Simulation summary

PET-MAD-S 1.6 (machine-learned potential) predicts that monoclinic Ge<sub>2</sub>BiSbSe<sub>5</sub> (Cm) (remark: doubtful: the cell and its end members may not have kept one structure) has a Ge<sub>2</sub>Bi<sub>2</sub>Se<sub>5</sub>–Ge<sub>2</sub>Sb<sub>2</sub>Se<sub>5</sub> mixing energy (Cm endmembers as reference) of -0.946 meV atom⁻¹.
LDA predicts that neutral antisite gallium on the chromium sublattice (Ga<sub>Cr</sub>) in rhombohedral GaCr<sub>3</sub>Zn<sub>2</sub>Se<sub>8</sub> (R-3m) (28-atom host supercell) (remark: not the ground state) has a calculated HOMO-LUMO gap of 0.058 eV.
rVV10 gives a sheet of LaHCl2 (R3m) (2 layers) (remark: doubtful) an EA of 3.67 eV.
PET-OMat-S (machine-learned potential) gives orthorhombic CoAlMoTi<sub>3</sub> (Amm2) an aggregate shear-wave velocity V<sub>S</sub> of 3.119 km/s and a Debye temperature from elastic constants of 420.2 K.
r2SCAN predicts that the neutral gold vacancy (V<sub>Au</sub>) (site 2 of 3) in monoclinic InAu<sub>5</sub> (P2/m) (supercell size: 36 atoms, chemical potential limit: Au-rich) has a defect formation energy of 0.24 eV.
mTASK gives triclinic SnGe<sub>2</sub>Si<sub>2</sub> (P-1) a calculated largest eigenvalue gap in the neighborhood of the Fermi level of 0.851 eV and a calculated HOMO-LUMO gap of 0.851 eV.
PBEsol gives HfTi3Ga2 (Pmc21) a volume per atom of 17.0 Å³ per atom.
PET-MAD-S 1.6 (machine-learned potential) predicts that tetragonal Pb<sub>2</sub>Cl<sub>5</sub>F (I4mm) has a highest Gamma-point phonon wavenumber of the calculated cell of 352.4 cm-1.
HSE06 gives the (110) surface of CaYIr (F-43m) (21.4 Å film) (remark: doubtful: it includes the strain energy of another functional's geometry) a surface formation energy of 0.86 J/m2.
PBEsol gives the neutral indium vacancy (V<sub>In</sub>) in tetragonal In<sub>2</sub>Ni<sub>9</sub>Sb (P4/mmm) (48-atom cell, μ<sub>i</sub> = μ<sub>i</sub>(pure element)) a defect formation energy of 3.06 eV.
r2SCAN gives cubic Y<sub>4</sub>PoTe<sub>3</sub> (Pm-3m) a volume per atom of 29.9 Å³ per atom.
r2SCAN gives tetragonal IrRu<sub>2</sub>Hf<sub>3</sub> (P4/mmm) an electronic density of states near the Fermi level (within about 0.2 eV) of 0.454 states/eV per atom.